Computed values

[r2SCAN meta-GGA] a-In-Ga-O (cation ratio In:Ga = 1:1), interstitial H (charge +1) (remark: not checked against measurements; a learned potential made the glass; with the core hole its sign may differ; some sites include a lasting rearrangement of the glass): scatter (1σ) of the initial-state O 1s binding-energy shift among 32 sites, each averaged over the non-hydroxyl O within 4 Å of the defect, relative to the same atoms without it = 0.07 eV